Simulation summary

Q: What does r2SCAN+rVV10 give for HNMe2 adsorbed on Ru(0001), with a full layer of H in fcc hollows (coverage 0.99 per nm², intact)?
A: The net atoms-in-molecules (Bader) charge on the adsorbate is 0.13 e and the work function change upon adsorption is -0.98 eV.

Q: What does HSE06 ΔSCF give for a Ga atom (bonded to 3 O at 1.84 to 1.94 Å and 1 N at 1.86 Å; bonded to the added N; 0.2 Å into the amorphous HfO2 from the interface) at an O vacancy with 2 N in place of 2 O beside it (charge +2; 0.8 Å into the amorphous InGaZn4O7 from the interface) in a stack of amorphous HfO2 on amorphous InGaZn4O7 (remark: atoms' shifts narrowly missed their lab check; one small model of the interface; includes a wider rearrangement of the stack; atoms move off their sites)?
A: The XPS binding-energy shift of Ga 2p from the same atom's defect-free value is 0.09 eV.

Task: estimate the B2GP-PLYP-D3(BJ)//ωB97X-D3(BJ) result for the gas-phase dissociation Ta(NH2)4 → Ta(NH2)3 + NH2 (remark: not checked against measurements).
Answer: bond dissociation energy (BDE) at 0 K 3.94 eV

Task: estimate the r2SCAN+rVV10 result for polar orthorhombic Pca2₁ HfO2 with La on an Hf site paired with a vacant O site at the 180° domain wall on (100) (with the tetragonal pattern reversed and the polar layers in register, charge +1, defect at (0, 0, 0) and (-0.25, -0.25, -0.25) of the non-polar parent's cell, 3-fold O site, one defect per 51 Å² of wall) (remark: not checked against measurements; the defect changes its form as the wall passes; uncorrected for its images' field, which can attract the wall).
Answer: absolute energy difference between the two domains 1.634 eV

Task: estimate the transition-state theory with Eckart tunneling on r2SCAN-D4//ωB97X-D3(BJ) result for the ligand redistribution WOF4(g) + Al(CH3)3(g) → WO(CH3)F3(g) + Al(CH3)2F(g) (remark: not checked against measurements; overstated, as the saddle lies below the reactants).
Answer: log₁₀[k∞(100 °C)/(cm³ molec⁻¹ s⁻¹)] -10.2, log₁₀[k∞(200 °C)/(cm³ molec⁻¹ s⁻¹)] -11.1, log₁₀[k∞(300 °C)/(cm³ molec⁻¹ s⁻¹)] -11.8 and log₁₀[k∞(400 °C)/(cm³ molec⁻¹ s⁻¹)] -12.2

Q: What does r²SCAN give for Co segregated to the coincidence interface between Cu(001) and TiN(001) (one solute atom per 0.83 nm², matched at 13:9 surface cells, rotated by 33.7°, TiN strained by 1.5% and 1.5%) (remark: not checked against measurements; an idealized interface, with no sites tried inside the TiN)?
A: The ΔE_seg for the most stable segregation site, bulk Cu substitutional reference (negative = attractive) is -0.39 eV.

Task: estimate the r2SCAN + T-matrix and Boltzmann transport result for zinc at the aluminum position in B3 AlAs (charge -1, no free-carrier scattering) (remark: this method missed its lab check on dopants that give free carriers; the defect's scattering is probably a little low).
Answer: concentration of defects at which the phonon thermal conductivity at 300 K falls by 10% 5.9e+18 cm⁻³ and concentration of defects at which the phonon thermal conductivity at 300 K falls by 50% 9.2e+19 cm⁻³

Q: What does PBEsol+SOC + Landauer transport give for the bcc W(110) / Si-terminated fluorite CoSi2(111) junction (listed from the bottom up, matched at 12:7 surface cells, strained by up to 1.4%, each crystal's close-packed rows turned from the last one's by 24°) (remark: the same calculation in r2SCAN missed its lab check on sharp joins of pure metals; an idealized interface)?
A: The specific resistance is 2.32 fΩ m², the ⟨R⟩ for electrons impinging from the bottom W lead is 62.9 %, the mean electron reflection probability for incidence from the upper CoSi2 is 66.4 % and the conductance per area from the Landauer formula is 0.2789 ×10¹⁵ S/m².